Relaxed structures from a DFT study of Ir on Al's site in Al4Sb3As (P-43m)

They can include metastable forms and reference structures, such as a clean host or a free molecule. Learned potentials proposed many of the starting structures, and made any amorphous part.

A periodic cell (Al23As6IrSb18, charge -3, net moment 1 μB), relaxed in DD-RSH-CAM:
48
Lattice="-6.0351 -6.0351 6.0351 -6.0351 6.0351 6.0351 -6.0351 0 -12.0703" pbc="T T T"
Sb -9.017 0.012 -9.051
Al -7.452 1.539 -7.509
Al -10.521 -1.479 -7.423
As -6.029 0.039 -6.06
As -12.046 6.008 -6.054
As -12.052 -0.018 -6.019
Sb -9.053 3.041 -6.013
Sb -9.107 -3.108 -5.906
Ir -10.782 -4.582 -4.679
Al -7.495 -1.454 -4.671
Al -10.621 1.48 -4.577
Al -4.577 1.466 -4.615
Al -13.463 -1.474 -4.495
Sb -11.968 -3.057 -3.022
Sb -6.075 -2.995 -3.001
Sb -15.066 0.02 -2.98
Sb -9.057 -0.028 -3.027
Sb -3.015 0.013 -3.036
Sb -12.062 3.046 -3.014
Al -4.566 -1.472 -1.46
Al -7.499 1.443 -1.466
Al -10.58 4.681 -1.519
Al -10.692 -1.426 -1.429
Al -13.537 1.543 -1.391
Sb -9.035 -2.993 -0.023
As -12.089 0.05 0.044
As -6.029 -0.011 -0.017
Sb -9.078 3.027 -0.023
Al -4.558 1.425 1.428
Al -7.473 -1.46 1.462
Al -13.588 -1.361 1.513
Al -10.64 1.485 1.476
Al -7.487 4.549 1.45
Sb -15.21 0.185 2.9
Sb -12.08 -3.008 3.004
Sb -9.054 0.005 3.03
Sb -6.013 2.977 2.996
Sb -6.014 -2.999 3.057
Al -7.437 -4.633 4.617
Al -10.613 -1.475 4.607
Al -13.557 1.382 4.556
Al -7.464 1.44 4.611
Al -4.605 4.591 4.594
Sb -9.006 -3.018 6.05
As -12.07 -0.016 6.054
Sb -9.062 2.99 6.065
Al -7.446 4.617 7.446
Al -10.628 1.427 7.52

A periodic cell (Al23As6IrSb18, net moment 2 μB), relaxed in DD-RSH-CAM:
48
Lattice="-6.0351 -6.0351 6.0351 -6.0351 6.0351 6.0351 -6.0351 0 -12.0703" pbc="T T T"
Sb -9.063 -0.035 -9.009
Al -7.504 1.449 -7.461
Al -10.617 -1.517 -7.415
Sb -9.028 -3.142 -5.959
As -12.061 -0.017 -6.016
As -6.055 0.005 -6.025
Sb -9.066 3.036 -6.033
Ir -10.678 -4.612 -4.641
Al -13.473 -1.507 -4.571
Al -7.48 -1.474 -4.579
Al -10.615 1.454 -4.58
Al -4.606 1.469 -4.586
Sb -12.011 -3.118 -3.005
Sb -15.058 -0.03 -3.021
Sb -9.049 -0.014 -3.021
Sb -3.033 0.008 -3.033
Sb -12.07 3.035 -3.03
Al -10.606 -1.475 -1.451
Al -13.487 1.435 -1.465
Al -7.486 1.461 -1.462
Al -10.651 4.665 -1.501
Al -4.569 -1.446 -1.439
Sb -9.061 3.072 -0.053
Sb -9.038 -3.012 0.02
As -12.039 0.004 -0.017
As -6.035 0.006 -0.007
Al -13.545 -1.388 1.417
Al -1.455 -1.434 1.448
Al -10.602 1.475 1.426
Al -7.488 4.589 1.444
Al -7.465 -1.444 1.462
Al -4.583 1.428 1.466
Sb -15.125 0.162 2.945
Sb -12.102 -2.974 3.003
Sb -6.025 -3.03 3.028
Sb -9.047 0.013 3.013
Sb -12.042 3.026 3.023
Sb -6.039 3.012 3.01
Al -7.501 -4.586 4.575
Al -10.616 -1.448 4.588
Al -7.473 1.445 4.6
Al -13.494 1.485 4.602
As -6.043 -6.025 6.02
Sb -9.054 -3.027 6.043
As -12.07 0 6.035
Sb -9.048 3.01 6.051
Al -10.606 1.433 7.494
Al -10.632 -1.441 10.615

A periodic cell (Al23As6IrSb18, charge -1, net moment 3 μB), relaxed in DD-RSH-CAM with forces of up to 0.10 eV/Å left:
48
Lattice="-6.0351 -6.0351 6.0351 -6.0351 6.0351 6.0351 -6.0351 0 -12.0703" pbc="T T T"
Sb -9.038 0.001 -9.052
Al -10.596 -1.451 -7.465
Al -7.462 1.474 -7.504
Al -10.625 4.589 -7.472
Sb -9.09 -3.052 -5.992
As -12.067 0.006 -6.033
As -6.034 0.007 -6.044
Sb -9.043 3.021 -6.036
Ir -10.65 -4.617 -4.623
Al -13.494 -1.453 -4.562
Al -7.495 -1.452 -4.607
Al -10.616 1.463 -4.582
Al -4.586 1.452 -4.595
Al -13.505 4.59 -4.592
Sb -12.014 -3.054 -3.061
Sb -6.044 -3.014 -3.015
Sb -15.081 -0.003 -3.005
Sb -9.05 0.001 -3.019
Sb -3.015 0.007 -3.025
Sb -12.069 3.023 -3.009
Al -10.635 -1.45 -1.459
Al -4.577 -1.457 -1.456
Al -7.483 1.449 -1.453
Al -10.608 4.608 -1.466
Al -13.533 1.472 -1.43
Sb -9.048 -3.013 -0.007
As -18.094 0.004 0.007
As -12.074 0.006 0.003
As -6.028 -0.003 -0.003
Sb -9.057 3.016 -0.003
Al -4.57 1.444 1.447
Al -7.479 -1.456 1.453
Al -13.537 -1.427 1.463
Al -10.626 1.452 1.454
Al -7.486 4.577 1.45
Sb -12.072 -3.014 3.015
Sb -6.029 -3.012 3.031
Sb -15.131 0.049 2.977
Sb -9.051 0 3.019
Sb -6.027 3.012 3.011
Al -7.471 -4.599 4.596
Al -10.615 -1.457 4.591
Al -13.531 1.43 4.576
Al -7.481 1.453 4.589
Sb -9.038 -3.013 6.038
As -12.069 -0.005 6.042
Sb -9.057 3.011 6.045
Al -10.621 1.442 7.501

A periodic cell (Al23As6IrSb18, charge +2), relaxed in HSE06:
48
Lattice="-6.0351 -6.0351 6.0351 -6.0351 6.0351 6.0351 -6.0351 0 -12.0703" pbc="T T T"
Sb -9.056 -0.04 -9.02
Al -7.463 1.383 -7.487
Sb -9.015 2.999 -6.06
Sb -9.098 -3.098 -5.962
As -6.032 -0.018 -6.017
Ir -10.651 -4.654 -4.659
Al -10.605 1.454 -4.59
Al -4.599 1.461 -4.558
Al -7.466 -1.459 -4.528
Al -13.539 4.549 -4.539
Sb -11.966 -3.119 -3.109
Sb -15.042 -0.044 -3.043
Sb -9.037 0.013 -3.027
Sb -3.01 -0.001 -3.014
Sb -12.076 3.002 -3.001
Al -16.597 -1.48 -1.475
Al -10.53 -1.461 -1.451
Al -13.51 1.387 -1.452
Al -10.665 4.591 -1.453
Al -4.572 -1.447 -1.444
Al -7.465 1.462 -1.444
Sb -9.042 -3.046 0.018
As -18.093 -0.006 -0.003
As -12.035 -0.026 -0.031
As -6.024 -0.001 -0.005
Sb -9.034 3.054 -0.031
Al -13.506 -1.441 1.388
Al -7.464 -1.448 1.446
Al -10.583 1.449 1.411
Al -7.479 4.602 1.445
Al -4.584 1.435 1.47
Sb -15.151 0.086 2.94
Sb -12.092 -2.982 3.019
Sb -6.017 -3.041 2.996
Sb -9.04 0 2.998
Sb -12.022 3 3.005
Sb -6.04 3.029 3.01
Al -7.5 -4.541 4.562
Al -4.645 -1.475 4.607
Al -10.605 -1.442 4.571
Al -13.473 1.498 4.605
Al -7.487 1.459 4.564
Sb -9.066 -3.03 6.036
As -12.065 -0.009 6.022
As -6.029 0.023 6.026
Sb -9.037 3.016 6.028
Al -7.443 -1.476 7.412
Al -10.592 1.432 7.468

A periodic cell (Al23As6IrSb18, charge +1, atomic moments summing to 0.6 μB), relaxed in HSE06:
48
Lattice="-6.0351 -6.0351 6.0351 -6.0351 6.0351 6.0351 -6.0351 0 -12.0703" pbc="T T T"
Sb -9.077 -0.035 -9.003
Al -7.465 1.422 -7.506
Al -10.614 4.58 -7.485
Al -10.662 -1.489 -7.412
Sb -9.028 3.024 -6.059
As -12.073 0.027 -6.021
As -6.04 0.012 -6.026
Sb -9.082 -3.078 -5.886
Ir -10.684 -4.675 -4.68
Al -13.481 -1.48 -4.616
Al -10.609 1.472 -4.576
Al -4.603 1.488 -4.575
Al -7.46 -1.43 -4.536
Sb -11.941 -3.101 -3.099
Sb -15.053 -0.035 -3.009
Sb -9.033 0.033 -3.012
Sb -3.041 0.016 -3.026
Sb -12.088 3.024 -2.992
Al -10.551 -1.459 -1.462
Al -10.652 4.645 -1.484
Al -4.579 -1.435 -1.437
Al -13.526 1.425 -1.419
Al -7.474 1.486 -1.441
Sb -9.032 -3.012 0.025
As -12.035 -0.008 -0.025
As -6.035 0.015 0.005
As -0.073 -0.016 -0.01
Sb -9.056 3.078 -0.037
Al -13.531 -1.403 1.406
Al -10.593 1.472 1.425
Al -1.497 -1.48 1.49
Al -7.465 -1.438 1.468
Al -4.595 1.446 1.483
Al -7.496 4.609 1.452
Sb -12.097 -2.961 3.015
Sb -6.027 -3.031 3.032
Sb -9.046 0.014 3.013
Sb -15.128 0.159 2.952
Sb -12.035 3.024 3.017
Sb -6.052 3.035 3.019
Al -7.533 -4.554 4.57
Al -10.618 -1.429 4.588
Al -13.482 1.501 4.609
Al -7.495 1.468 4.588
As -12.072 0.01 6.043
Sb -9.069 3.012 6.046
Sb -9.075 -3.015 6.052
Al -10.605 1.436 7.502

A periodic cell (Al23As6IrSb18), relaxed in HSE06 with forces of up to 0.15 eV/Å left:
48
Lattice="-6.0351 -6.0351 6.0351 -6.0351 6.0351 6.0351 -6.0351 0 -12.0703" pbc="T T T"
Sb -9.085 -0.047 -8.995
Al -7.453 1.45 -7.543
Al -10.62 -1.529 -7.37
As -6.041 0.022 -6.053
Sb -9.028 3.031 -6.061
As -12.067 0.005 -6.015
Sb -9.072 -3.103 -5.805
Ir -10.706 -4.772 -4.752
Al -13.46 -1.51 -4.582
Al -7.445 -1.43 -4.561
Al -10.603 1.468 -4.577
Al -4.607 1.49 -4.604
Sb -11.882 -3.151 -3.145
Sb -3.063 0.012 -3.053
Sb -15.041 -0.044 -2.989
Sb -9.021 0.026 -3.016
Sb -12.081 3.027 -2.993
Al -10.565 -1.488 -1.496
Al -10.619 4.686 -1.529
Al -4.571 -1.446 -1.442
Al -13.529 1.45 -1.391
Al -7.473 1.485 -1.448
As -0.18 -0.046 -0.051
Sb -9.066 3.078 -0.055
Sb -9.019 -3.005 0.016
As -12.024 -0.016 -0.033
As -6.03 0.011 0.001
Al -13.549 -1.373 1.423
Al -10.59 1.468 1.422
Al -7.501 4.592 1.448
Al -1.513 -1.493 1.481
Al -7.455 -1.448 1.471
Al -4.59 1.437 1.483
Sb -15.101 0.235 2.95
Sb -12.099 -2.961 3
Sb -6.015 -3.033 3.048
Sb -9.039 0.007 3.017
Sb -12.031 3.025 3.017
Sb -6.046 3.027 3.021
Al -7.561 -4.566 4.547
Al -10.62 -1.439 4.59
Al -13.465 1.485 4.614
Al -7.484 1.456 4.596
Al -4.608 4.595 4.605
Sb -9.071 -3.014 6.055
As -12.062 0 6.059
Sb -9.08 2.986 6.05
Al -10.598 1.416 7.522

A periodic cell (Al23As6IrSb18, charge -1, atomic moments summing to 0.6 μB), relaxed in HSE06:
48
Lattice="-6.0351 -6.0351 6.0351 -6.0351 6.0351 6.0351 -6.0351 0 -12.0703" pbc="T T T"
Sb -9.07 -0.028 -8.998
Al -7.489 1.497 -7.499
Al -10.586 -1.54 -7.386
As -12.057 -0.024 -6.006
As -6.071 0.013 -6.045
Sb -9.063 3.06 -6.028
Sb -9.074 -3.178 -5.882
Ir -10.696 -4.778 -4.691
Al -7.491 -1.485 -4.602
Al -10.608 1.468 -4.576
Al -4.617 1.474 -4.615
Al -13.451 -1.535 -4.535
Sb -11.933 -3.172 -3.072
Sb -3.063 0.004 -3.068
Sb -15.031 -0.028 -2.998
Sb -9.044 -0.014 -3.024
Sb -12.064 3.056 -3.026
Al -10.624 -1.498 -1.482
Al -7.491 1.468 -1.471
Al -10.615 4.705 -1.527
Al -4.565 -1.453 -1.447
Al -13.501 1.48 -1.429
As -0.124 0.002 -0.102
Sb -9.07 3.07 -0.057
Sb -9.031 -2.999 0.017
As -12.034 0.005 -0.022
As -6.035 0.007 -0.012
Al -1.466 -1.421 1.445
Al -10.602 1.476 1.43
Al -7.493 4.573 1.448
Al -7.464 -1.444 1.469
Al -13.56 -1.349 1.45
Al -4.585 1.426 1.47
Sb -12.098 -2.971 2.994
Sb -6.017 -3.022 3.035
Sb -9.044 0.014 3.022
Sb -15.075 0.238 2.987
Sb -12.044 3.031 3.023
Sb -6.034 3.009 3.018
Al -7.555 -4.572 4.528
Al -10.615 -1.453 4.594
Al -7.469 1.444 4.611
Al -13.458 1.48 4.639
Sb -9.056 -3.022 6.055
As -12.045 -0.005 6.071
Sb -9.053 3.005 6.059
Al -10.584 1.427 7.525
Al -10.648 -1.417 10.624

A periodic cell (Al23As6IrSb18, charge -2, atomic moments summing to 1.2 μB), relaxed in HSE06:
48
Lattice="-6.0351 -6.0351 6.0351 -6.0351 6.0351 6.0351 -6.0351 0 -12.0703" pbc="T T T"
Sb -9.038 0.002 -9.042
Al -7.443 1.525 -7.539
Al -10.554 -1.481 -7.423
As -6.046 0.023 -6.062
As -12.057 -0.003 -6.021
Sb -9.041 3.041 -6.034
Sb -9.129 -3.096 -5.891
Ir -10.7 -4.754 -4.686
Al -7.502 -1.458 -4.637
Al -10.609 1.477 -4.578
Al -4.596 1.464 -4.624
Al -13.458 -1.487 -4.522
Sb -11.921 -3.104 -3.108
Sb -3.043 0.009 -3.058
Sb -6.053 -3.006 -3.011
Sb -15.052 -0.002 -2.985
Sb -9.047 -0.007 -3.021
Sb -12.068 3.039 -3.008
Al -10.661 -1.461 -1.475
Al -4.572 -1.465 -1.462
Al -7.49 1.459 -1.461
Al -10.583 4.652 -1.498
Al -13.548 1.522 -1.389
Sb -9.04 -2.995 -0.01
As -12.073 0.018 0.009
As -6.029 -0.004 -0.013
Sb -9.069 3.023 -0.01
Al -1.442 -1.439 1.433
Al -4.566 1.434 1.442
Al -7.473 -1.456 1.462
Al -13.565 -1.383 1.492
Al -10.629 1.461 1.462
Al -7.488 4.563 1.454
Sb -12.072 -3.004 3.005
Sb -6.014 -3.006 3.042
Sb -9.048 0.003 3.03
Sb -15.118 0.139 2.99
Sb -6.017 2.997 3.005
Al -7.502 -4.598 4.56
Al -10.612 -1.464 4.602
Al -13.511 1.424 4.602
Al -7.471 1.452 4.602
Al -4.604 4.599 4.597
Sb -9.027 -3.014 6.047
As -6.122 5.999 5.956
As -12.053 -0.008 6.07
Sb -9.066 2.997 6.056
Al -10.604 1.429 7.527

A periodic cell (Al23As6IrSb18, charge -4), relaxed in HSE06:
48
Lattice="-6.0351 -6.0351 6.0351 -6.0351 6.0351 6.0351 -6.0351 0 -12.0703" pbc="T T T"
Sb -8.996 0.041 -9.089
Al -10.514 -1.431 -7.46
Al -7.431 1.566 -7.547
Al -10.659 4.611 -7.441
As -6.036 0.049 -6.071
As -12.005 -5.992 -6.008
As -12.061 0.002 -6.024
Sb -9.053 3.04 -6.02
Sb -9.179 -3.07 -5.922
Al -7.524 -1.451 -4.691
Ir -10.693 -4.615 -4.618
Al -10.628 1.497 -4.573
Al -4.578 1.451 -4.615
Al -13.446 4.631 -4.639
Al -13.479 -1.444 -4.488
Sb -11.961 -3.05 -3.092
Sb -6.111 -3 -3.002
Sb -15.09 0.035 -2.964
Sb -9.07 -0.025 -3.024
Sb -3.016 0.008 -3.032
Sb -12.073 3.047 -2.998
Sb -6.038 3.002 -3.019
Al -4.579 -1.485 -1.471
Al -7.508 1.43 -1.457
Al -10.573 4.645 -1.483
Al -10.736 -1.424 -1.446
Al -13.584 1.567 -1.366
Sb -9.063 -2.991 -0.032
As -6.031 -0.018 -0.013
Sb -9.082 2.984 0.018
As -12.124 0.054 0.056
Al -4.554 1.443 1.42
Al -7.496 -1.467 1.459
Al -13.6 -1.383 1.537
Al -10.666 1.468 1.499
Al -7.495 4.533 1.465
Sb -9.067 -0.003 3.041
Sb -15.202 0.118 2.957
Sb -6.009 2.98 3.007
Sb -6.025 -2.982 3.059
Al -7.422 -4.631 4.633
Al -10.621 -1.484 4.618
Al -13.575 1.364 4.571
Al -7.479 1.452 4.611
Sb -9.003 -3.008 6.048
As -12.068 -0.026 6.079
Sb -9.073 2.995 6.07
Al -10.639 1.437 7.537

A periodic cell (Al23As6IrSb18, charge -3, atomic moments summing to 0.6 μB), relaxed in HSE06:
48
Lattice="-6.0351 -6.0351 6.0351 -6.0351 6.0351 6.0351 -6.0351 0 -12.0703" pbc="T T T"
Sb -9.019 0.012 -9.052
Al -7.456 1.536 -7.51
Al -10.523 -1.482 -7.428
As -6.03 0.037 -6.056
As -12.046 6.013 -6.051
As -12.053 -0.016 -6.02
Sb -9.055 3.04 -6.016
Sb -9.101 -3.107 -5.914
Ir -10.769 -4.579 -4.669
Al -7.499 -1.457 -4.663
Al -10.619 1.482 -4.575
Al -4.576 1.467 -4.611
Al -13.481 4.618 -4.621
Al -13.468 -1.476 -4.496
Sb -11.977 -3.058 -3.02
Sb -6.07 -2.996 -3.003
Sb -15.069 0.018 -2.983
Sb -9.056 -0.023 -3.026
Sb -3.014 0.011 -3.034
Sb -12.063 3.045 -3.016
Al -4.564 -1.474 -1.462
Al -7.499 1.447 -1.467
Al -10.582 4.677 -1.521
Al -10.687 -1.431 -1.435
Al -13.538 1.54 -1.397
Sb -9.038 -2.993 -0.018
As -12.087 0.047 0.04
As -6.028 -0.01 -0.016
Sb -9.077 3.027 -0.021
Al -4.557 1.429 1.433
Al -7.475 -1.462 1.464
Al -13.589 -1.366 1.51
Al -10.638 1.484 1.475
Al -7.489 4.548 1.452
Sb -15.203 0.178 2.905
Sb -12.079 -3.008 3.005
Sb -9.055 0.004 3.03
Sb -6.014 2.98 2.997
Sb -6.015 -3.002 3.053
Al -7.439 -4.629 4.616
Al -10.612 -1.477 4.606
Al -13.558 1.392 4.556
Al -7.467 1.442 4.608
Al -4.605 4.594 4.596
Sb -9.009 -3.018 6.049
As -12.071 -0.015 6.053
Sb -9.061 2.992 6.064
Al -10.624 1.43 7.52

A periodic cell (Al23As6IrSb18, atomic moments summing to 1.2 μB), relaxed in HSE06:
48
Lattice="-6.0351 -6.0351 6.0351 -6.0351 6.0351 6.0351 -6.0351 0 -12.0703" pbc="T T T"
Sb -9.06 -0.029 -9.007
Al -7.51 1.456 -7.461
Al -10.617 -1.511 -7.427
Sb -9.031 -3.133 -5.97
As -12.062 -0.016 -6.017
As -6.058 0.006 -6.024
Sb -9.066 3.041 -6.026
Ir -10.679 -4.617 -4.646
Al -13.483 -1.503 -4.572
Al -7.483 -1.474 -4.57
Al -10.611 1.457 -4.576
Al -4.604 1.47 -4.579
Sb -12.016 -3.113 -3.012
Sb -15.056 -0.027 -3.018
Sb -9.049 -0.009 -3.023
Sb -3.031 0.006 -3.031
Sb -12.064 3.04 -3.03
Al -10.595 -1.475 -1.455
Al -13.487 1.441 -1.472
Al -7.487 1.46 -1.466
Al -10.646 4.658 -1.495
Al -4.568 -1.448 -1.445
Sb -9.057 3.065 -0.052
Sb -9.038 -3.015 0.023
As -12.037 0.005 -0.021
As -6.033 0.007 -0.005
As -0.015 0.002 -0.021
Al -13.539 -1.391 1.422
Al -10.596 1.474 1.429
Al -7.493 4.586 1.447
Al -7.469 -1.444 1.466
Al -1.465 -1.439 1.457
Al -4.58 1.432 1.474
Sb -15.126 0.144 2.949
Sb -12.1 -2.976 3.007
Sb -6.025 -3.029 3.027
Sb -9.045 0.013 3.015
Sb -12.039 3.021 3.023
Sb -6.044 3.012 3.012
Al -7.508 -4.579 4.569
Al -10.612 -1.449 4.584
Al -7.479 1.447 4.596
Al -13.497 1.484 4.6
Sb -9.058 -3.027 6.042
As -12.068 0 6.037
Sb -9.05 3.012 6.046
Al -10.6 1.436 7.499
Al -10.624 -1.446 10.607

A periodic cell (Al23As6IrSb18, charge +2), relaxed in DD-RSH-CAM with forces of up to 0.12 eV/Å left:
48
Lattice="-6.0351 -6.0351 6.0351 -6.0351 6.0351 6.0351 -6.0351 0 -12.0703" pbc="T T T"
Sb -9.057 -0.035 -9.026
Al -7.477 1.386 -7.492
Sb -9.017 2.998 -6.06
Sb -9.104 -3.099 -5.969
As -6.034 -0.019 -6.015
Ir -10.635 -4.634 -4.639
Al -10.595 1.456 -4.581
Al -4.582 1.468 -4.553
Al -7.479 -1.471 -4.517
Al -13.545 4.541 -4.525
Sb -11.974 -3.119 -3.11
Sb -15.045 -0.039 -3.046
Sb -9.033 0.012 -3.024
Sb -3.004 -0.001 -3.012
Sb -12.075 2.997 -3.003
Al -16.582 -1.487 -1.484
Al -10.519 -1.471 -1.462
Al -4.56 -1.455 -1.451
Al -13.515 1.39 -1.463
Al -7.472 1.473 -1.453
Al -10.663 4.574 -1.455
Sb -9.038 -3.042 0.015
As -18.073 0.006 0.014
As -12.032 -0.026 -0.032
As -6.025 0 -0.006
Sb -9.038 3.049 -0.028
Al -13.508 -1.458 1.391
Al -10.577 1.458 1.428
Al -7.489 4.591 1.45
Al -7.473 -1.454 1.455
Al -4.579 1.449 1.475
Sb -15.159 0.069 2.934
Sb -12.086 -2.987 3.014
Sb -6.02 -3.04 2.998
Sb -9.04 -0.001 3.001
Sb -12.026 3.005 3.01
Sb -6.039 3.034 3.014
Al -7.506 -4.532 4.557
Al -10.602 -1.45 4.561
Al -4.64 -1.478 4.591
Al -13.489 1.505 4.589
Al -7.496 1.468 4.555
Sb -9.067 -3.029 6.03
As -12.068 -0.005 6.019
As -6.031 0.02 6.026
Sb -9.031 3.02 6.03
Al -7.459 -1.483 7.416
Al -10.587 1.446 7.474

A periodic cell (Al23As6IrSb18, charge +1, atomic moments summing to 0.7 μB), relaxed in DD-RSH-CAM:
48
Lattice="-6.0351 -6.0351 6.0351 -6.0351 6.0351 6.0351 -6.0351 0 -12.0703" pbc="T T T"
Sb -9.076 -0.03 -9.012
Al -7.479 1.423 -7.508
Al -10.607 4.572 -7.492
Al -10.655 -1.49 -7.43
Sb -9.032 3.025 -6.058
As -12.073 0.025 -6.023
As -6.042 0.008 -6.022
Sb -9.08 -3.075 -5.899
Ir -10.661 -4.651 -4.656
Al -10.6 1.476 -4.568
Al -4.59 1.492 -4.568
Al -7.473 -1.442 -4.523
Sb -11.955 -3.099 -3.096
Sb -15.06 -0.032 -3.011
Sb -9.033 0.033 -3.009
Sb -3.037 0.016 -3.025
Sb -12.088 3.025 -2.997
Al -10.54 -1.47 -1.473
Al -10.648 4.628 -1.485
Al -4.568 -1.443 -1.446
Al -13.529 1.427 -1.433
Al -7.481 1.496 -1.45
Sb -9.031 -3.01 0.024
As -12.033 -0.01 -0.026
As -6.036 0.014 0.003
As -0.056 0.001 0.007
Sb -9.057 3.07 -0.033
Al -13.533 -1.419 1.412
Al -10.587 1.478 1.44
Al -1.503 -1.485 1.495
Al -7.475 -1.445 1.477
Al -4.589 1.457 1.485
Al -7.505 4.6 1.456
Sb -12.092 -2.966 3.013
Sb -6.03 -3.031 3.034
Sb -9.046 0.013 3.017
Sb -15.125 0.145 2.956
Sb -12.037 3.027 3.021
Sb -6.052 3.036 3.018
Al -7.539 -4.55 4.564
Al -10.614 -1.437 4.579
Al -13.494 1.511 4.599
Al -7.502 1.477 4.578
Sb -9.074 -3.015 6.046
As -12.075 0.013 6.041
Sb -9.065 3.014 6.045
Al -7.462 -1.484 7.459
Al -10.6 1.449 7.507

A periodic cell (Al23As6IrSb18), relaxed in DD-RSH-CAM:
48
Lattice="-6.0351 -6.0351 6.0351 -6.0351 6.0351 6.0351 -6.0351 0 -12.0703" pbc="T T T"
Sb -9.085 -0.041 -9.004
Al -7.467 1.45 -7.543
Al -10.612 -1.532 -7.388
Sb -9.033 3.033 -6.06
As -12.068 0.003 -6.016
As -6.041 0.018 -6.048
Sb -9.062 -3.097 -5.824
Ir -10.676 -4.745 -4.726
Al -13.476 -1.514 -4.576
Al -10.596 1.475 -4.569
Al -4.595 1.494 -4.595
Al -7.457 -1.441 -4.549
Sb -11.902 -3.151 -3.142
Sb -3.059 0.009 -3.053
Sb -15.051 -0.039 -2.992
Sb -9.023 0.027 -3.015
Sb -12.081 3.032 -2.998
Al -10.556 -1.499 -1.508
Al -4.563 -1.455 -1.452
Al -7.481 1.492 -1.457
Al -10.612 4.671 -1.53
Al -13.531 1.451 -1.408
Sb -9.021 -3.004 0.015
As -12.022 -0.018 -0.034
As -6.03 0.009 0.002
As -0.164 -0.026 -0.031
Sb -9.064 3.07 -0.05
Al -13.549 -1.389 1.43
Al -10.583 1.474 1.436
Al -7.466 -1.457 1.479
Al -1.52 -1.497 1.483
Al -4.585 1.449 1.486
Al -7.509 4.584 1.452
Sb -12.094 -2.967 3.001
Sb -9.038 0.006 3.02
Sb -15.091 0.22 2.956
Sb -12.033 3.027 3.018
Sb -6.048 3.028 3.021
Sb -6.022 -3.034 3.051
Al -7.567 -4.567 4.542
Al -10.614 -1.447 4.582
Al -13.476 1.496 4.604
Al -7.492 1.464 4.588
Al -4.606 4.591 4.599
Sb -9.069 -3.017 6.049
Sb -9.079 2.989 6.049
As -12.064 0.003 6.055
Al -10.596 1.43 7.526

A periodic cell (Al23As6IrSb18, charge -1, atomic moments summing to 0.7 μB), relaxed in DD-RSH-CAM:
48
Lattice="-6.0351 -6.0351 6.0351 -6.0351 6.0351 6.0351 -6.0351 0 -12.0703" pbc="T T T"
Sb -9.068 -0.024 -9.01
Al -7.499 1.498 -7.504
Al -10.581 -1.541 -7.408
As -12.056 -0.024 -6.006
As -6.072 0.01 -6.04
Sb -9.063 3.059 -6.032
Sb -9.067 -3.166 -5.905
Ir -10.668 -4.755 -4.662
Al -7.502 -1.497 -4.588
Al -10.601 1.479 -4.568
Al -4.607 1.479 -4.605
Al -13.469 -1.537 -4.53
Sb -11.955 -3.158 -3.06
Sb -3.061 0.003 -3.068
Sb -15.045 -0.026 -2.999
Sb -9.045 -0.01 -3.024
Sb -12.067 3.056 -3.027
Al -10.612 -1.506 -1.49
Al -4.558 -1.459 -1.457
Al -7.498 1.476 -1.479
Al -10.609 4.685 -1.524
Al -13.509 1.482 -1.443
As -0.105 0.019 -0.088
Sb -9.031 -2.999 0.02
As -12.033 0.004 -0.024
As -6.035 0.006 -0.01
Sb -9.065 3.062 -0.049
Al -1.469 -1.428 1.445
Al -10.596 1.48 1.442
Al -7.474 -1.454 1.477
Al -13.562 -1.365 1.456
Al -4.579 1.439 1.474
Al -7.499 4.568 1.452
Sb -12.093 -2.974 2.997
Sb -6.022 -3.026 3.035
Sb -9.042 0.013 3.024
Sb -15.067 0.213 2.998
Sb -12.042 3.031 3.026
Sb -6.039 3.008 3.016
Al -7.558 -4.575 4.523
Al -10.607 -1.459 4.587
Al -13.472 1.491 4.626
Al -7.478 1.45 4.602
Sb -9.054 -3.026 6.047
As -12.047 0.001 6.066
Sb -9.053 3.007 6.055
Al -10.579 1.439 7.528
Al -10.648 -1.427 10.618

A periodic cell (Al23As6IrSb18, charge -2, atomic moments summing to 1.4 μB), relaxed in DD-RSH-CAM:
48
Lattice="-6.0351 -6.0351 6.0351 -6.0351 6.0351 6.0351 -6.0351 0 -12.0703" pbc="T T T"
Sb -9.039 0.003 -9.049
Al -7.457 1.528 -7.541
Al -10.55 -1.486 -7.442
As -6.047 0.021 -6.056
As -12.057 -0.004 -6.021
Sb -9.046 3.043 -6.035
Sb -9.112 -3.078 -5.92
Ir -10.675 -4.728 -4.663
Al -7.512 -1.468 -4.621
Al -10.602 1.486 -4.571
Al -4.589 1.47 -4.613
Al -13.475 -1.492 -4.516
Sb -11.948 -3.087 -3.091
Sb -3.042 0.006 -3.058
Sb -6.045 -3.007 -3.011
Sb -15.063 -0.001 -2.987
Sb -9.047 0.001 -3.019
Sb -12.068 3.043 -3.015
Al -10.646 -1.472 -1.483
Al -4.566 -1.471 -1.471
Al -7.497 1.467 -1.468
Al -10.578 4.635 -1.497
Al -13.552 1.525 -1.407
As -0.072 -0.026 -0.065
Sb -9.039 -2.996 -0.002
As -12.069 0.016 0.005
As -6.029 -0.002 -0.01
Sb -9.064 3.02 -0.005
Al -7.481 -1.464 1.471
Al -13.564 -1.399 1.498
Al -4.559 1.446 1.451
Al -10.62 1.466 1.468
Al -7.495 4.559 1.458
Sb -12.067 -3.006 3.011
Sb -6.021 -3.011 3.04
Sb -9.047 0.003 3.03
Sb -15.104 0.107 3.003
Sb -6.026 2.996 3.003
Al -7.506 -4.602 4.557
Al -10.604 -1.469 4.596
Al -13.525 1.435 4.588
Al -7.48 1.456 4.594
Al -4.605 4.59 4.588
Sb -9.028 -3.018 6.041
Sb -9.069 2.995 6.049
As -12.057 -0.002 6.064
Al -10.599 1.439 7.531
Al -7.486 4.588 7.466
